MS2 gives LiAlS₂ (lithium aluminum disulfide) (No. 122) a calculated band gap of 4.05 eV.
PET-OMat-S (machine-learned potential) gives cubic Laves phase YCo2 (Fd-3m) a lowest Γ-point phonon frequency excluding acoustic modes (imaginary reported as negative) of 114.3 1/cm.
DFT (PBEsol) predicts that RbCrSe₂ (No. 166) has a lowest Γ-point phonon frequency excluding acoustic modes (imaginary reported as negative) of 75.32 1/cm.
r2SCAN meta-GGA gives Hf2Rh2Zn (Immm) (on the lattice of Hf2Co2Zn) an avg. NN distance r_NN of 2.486 Å and a mean Rh-site bond distance (CN = 10) of 2.624 Å.
PET-OMat-S (machine-learned potential) gives Y₂HgAl (No. 123) a bulk modulus of 63 GPa.
MACE-MPA-0+D3(BJ) (machine-learned potential) predicts that Au₂ZnSiSe₄ (No. 31) (-1% uniaxial strain along [001]) has an average volume per atom of 23.0 A^3/atom.
HSE06 hybrid DFT gives PbVO₃ (No. 11) a largest local spin magnetic moment μ_spin of 1.022 μB.
MACE-MPA-0+D3(BJ) (machine-learned potential) gives In₃GaPAs₃ (No. 156) (-0.75% biaxial strain in the (0001) plane) an E_strain of 1.189 meV/atom and an average in-plane normal stress (+ tensile, − compressive) of -0.969 GPa.